{"compound": "B2 Ti3 Y2", "space_group": "Pmmn", "method": "r²SCAN", "density [g/cm³]": 4.73, "energy above competing phases [meV/atom]": 98, "cohesive energy [eV/atom]": 5.37, "states at Fermi level [per eV per atom]": 0.85}